Pt4NiCu11 (Fmmm), neutral Cu vacancy (site 4 of 5), 32-atom cell, from the pure elements | BEEF-vdW (remark: doubtful: it includes the strain energy of another functional's geometry) | formation energy 1.0 eV
orthorhombic InPb2I5 (Fmmm, orthorhombic), I_{i}^× defect, 32-atom supercell, elemental reference states | vdW-DF3-opt1 (remark: doubtful: it includes the strain energy of another functional's geometry) | formation energy 0.7 eV
CoNi5S8 (I-4m2), neutral Ni vacancy (4-fold site), 28-atom cell, from the pure elements | DFT-LDA (remark: doubtful: it includes the strain energy of another functional's geometry) | formation energy 1.8 eV
orthorhombic Ta3W13 (Amm2, orthorhombic), V_{W}^× defect (site 1 of 7), 32-atom host supercell, Ta-rich regime | r2SCAN meta-GGA | formation energy 4.1 eV
ZnGa3Al12 (P4/mmm), neutral Al vacancy (site 1 of 5), 32-atom cell, from the pure elements | HSE06 hybrid DFT (remark: doubtful: it includes the strain energy of another functional's geometry) | formation energy 0.3 eV
tetragonal lithium hydroxide (P4/nmm, tetragonal), V_{H}^× defect, 24-atom supercell, elemental reference states | PBEsol+D3(BJ) (remark: doubtful: it includes the strain energy of another functional's geometry) | formation energy 3.4 eV
hexagonal FrCoF3 (P63/mmc, hexagonal), V_{Fr}^× defect, 30-atom supercell, elemental reference states | r2SCAN meta-GGA (remark: doubtful: the cells may be in different spin or electronic states, so their differences needn't come from the stated change) | formation energy 2.8 eV
orthorhombic Hf3ZrRu4 (Pmmm, orthorhombic), H_{i}^× defect, 32-atom supercell, elemental reference states | HSE06 hybrid DFT (remark: doubtful: it includes the strain energy of another functional's geometry) | formation energy 0.4 eV
rhombohedral Pd4GaAl3 (R3, rhombohedral), V_{Ga}^× defect, 32-atom supercell, elemental reference states | HSE06 hybrid DFT (remark: doubtful: it includes the strain energy of another functional's geometry) | formation energy 2.5 eV
tetragonal CaAu6Ge2 (P4/mmm, tetragonal), V_{Au}^× defect (12-fold site), 36-atom supercell, elemental reference states | HSE06 hybrid DFT (remark: doubtful: it includes the strain energy of another functional's geometry) | formation energy 0.3 eV
cubic V3Al (Fm-3m, cubic), neutral antisite vanadium on the Al sublattice, 32-atom host supercell, V-rich regime | DFT-LDA (remark: doubtful: it includes the strain energy of another functional's geometry) | formation energy -0.4 eV
Mg3Y3Cu2Ga (P31m), neutral Ga-on-Y antisite, 27-atom cell, from the pure elements | PET-OMAD-S (machine-learned potential) | formation energy 0.9 eV
triclinic Ba2GaAsO (P-1, triclinic), V_{Ga}^× defect, 30-atom supercell, elemental reference states | DFT (PBEsol) | formation energy 1.1 eV
hexagonal CaYPd6 (P-6m2, hexagonal), Ca_{Y}^× defect, 48-atom supercell, elemental reference states | rev-vdW-DF2 (remark: doubtful: it includes the strain energy of another functional's geometry) | formation energy 1.5 eV
tetragonal In4Sn5 (I4/mmm, tetragonal), V_{In}^× defect, 27-atom host supercell, In-rich regime | DFT (PBEsol) | formation energy 0.5 eV
tetragonal La8Sn5Te (I-4, tetragonal), V_{La}^× defect (site 1 of 2), 28-atom supercell, elemental reference states | PET-OMAD-S (machine-learned potential) | formation energy 1.9 eV
tetragonal Ti2Pd9Ge (P4/mmm, tetragonal), Ge_{Ti}^× defect, 48-atom supercell, elemental reference states | BEEF-vdW (remark: doubtful: it includes the strain energy of another functional's geometry) | formation energy 0.9 eV
Pd9Au2Ag (P4/mmm), neutral Pd vacancy (site 4 of 4), 24-atom cell, from the pure elements | r2SCAN-L (remark: doubtful: it includes the strain energy of another functional's geometry) | formation energy 0.9 eV
cubic ZrNi4Ga (F-43m, cubic), Zr_{Ni}^× defect, 24-atom supercell, elemental reference states | r2SCAN meta-GGA | formation energy 1.3 eV
monoclinic Ta2W2MoRu5 (P2/m, monoclinic), V_{Ta}^× defect, 30-atom supercell, elemental reference states | MACE-MPA-0 (machine-learned potential) | formation energy 1.9 eV
orthorhombic La3Zn2Sn2 (Immm, orthorhombic), V_{La}^× defect (7-fold site), 35-atom supercell, elemental reference states | SevenNet-0 (machine-learned potential) | formation energy 1.9 eV
tetragonal La2Ni3GaGe4 (P-4m2, tetragonal), Ge_{Ni}^× defect (4-fold site), 30-atom supercell, elemental reference states | PET-OMat-S (machine-learned potential) | formation energy 0.8 eV
triclinic Sc3Pt7Si4 (P-1, triclinic), V_{Pt}^× defect (next to 5 Pt, 4 Sc and 3 Si), 28-atom supercell, elemental reference states | r2SCAN+D3(BJ)-ATM (remark: doubtful: it includes the strain energy of another functional's geometry) | formation energy 2.3 eV
tetragonal La2Rh4AgAs3 (P-4m2, tetragonal), Ag_{La}^× defect, 30-atom supercell, elemental reference states | r2SCAN+SOC (remark: doubtful: it includes the strain energy of another functional's geometry) | formation energy 3.3 eV
tetragonal Zn4S2SeTe (P-4m2, tetragonal), V_{Se}^× defect, 32-atom supercell, elemental reference states | r2SCAN+rVV10 | formation energy 4.0 eV
hexagonal CaCu2Zn9 (P6/mmm, hexagonal), Cu_{i}^× defect, 36-atom supercell, elemental reference states | PET-OMAD-S (machine-learned potential) | formation energy 0.7 eV
SrMoF6 (P312), neutral Li interstitial, 24-atom cell, from the pure elements | r2SCAN meta-GGA | formation energy -3.1 eV
tetragonal Ta2Pd9Au (P4/mmm, tetragonal), V_{Pd}^× defect (site 4 of 4), 24-atom supercell, elemental reference states | vdW-DF-C09 (remark: doubtful: it includes the strain energy of another functional's geometry) | formation energy 2.5 eV
Cd6S2SeTe3 (P3m1), neutral Te-on-S antisite (site 2 of 2), 36-atom cell, from the pure elements | r2SCAN meta-GGA | formation energy 0.3 eV
rhombohedral Mg2Zn5STe6 (R3m, rhombohedral), V_{Te}^× defect (site 1 of 6), 42-atom supercell, elemental reference states | r2SCAN meta-GGA | formation energy 3.1 eV
hexagonal Cu2Si (P-62m, hexagonal), V_{Si}^× defect (site 1 of 2), 27-atom host supercell, Si-rich regime | DFT-LDA (remark: doubtful: it includes the strain energy of another functional's geometry) | formation energy 0.5 eV
monoclinic In2Ga3PAs4 (Cm, monoclinic), V_{As}^× defect (next to 2 Ga and 2 In), 30-atom supercell, elemental reference states | DFT (PBEsol) (remark: doubtful) | formation energy 2.5 eV